Computed values

r²SCAN run on Eu2PBr2 (space group P-3m1) (remark: the magnetic order is undecided) finished: net spin moment = 2.60 Bohr magnetons per atom